Calculated properties

rhombohedral SbI₃, two-dimensional crystal, 1 layer thick
functional: PBE+D3(BJ)
enthalpy of formation: -0.59 eV per atom

CsTlClI in P4mm, No. 99
functional: HSE06@PBE
calculated minimum direct band gap: 3.349 eV

Y₃ScCu₄ in Im3̄m, No. 229
functional: DFT (LDA)
enthalpy of formation: -0.19 eV per atom

Mg₄ZnS₃Se₂ in Cm, No. 8
functional: DFT-r2SCAN
m_h* (harmonic average over directions): 0.881 m0

Ge₇SeTe₆ in R3, No. 146, neutral germanium-on-tellurium antisite defect (site 2 of 2), 28-atom supercell, referenced to the pure elements
functional: AM05
remark: doubtful: it includes the strain energy of another functional's geometry
formation energy: 1.47 eV

In2Ga2SSe3 in P3m1, Hg substituting for Ga (next to 1 Ga and 3 Se), 1 in 8
functional: DFT (LDA)
remark: doubtful: it includes the strain energy of another functional's geometry
energy of substitution: 1.21 eV

CdHg₃S₂Te₂ in Cmm2, No. 35
functional: Stillinger-Weber (force field)
Hill-averaged shear modulus G_H: 18.53 GPa
modulus of elasticity (Hill average): 49.52 GPa
frequency of the highest optical mode at Γ in the computed cell: 340.3 cm-1
Hill-averaged Poisson ratio: 0.336
isotropic aggregate V_P: 3.190 km s⁻¹
aggregate shear-wave velocity V_S: 1.585 km s⁻¹

SnPtS₂Se₂ in Pm, No. 6, two-dimensional crystal, 1 layer thick
functional: HSE06@PBE
remark: doubtful
CBM depth below vacuum: 4.33 eV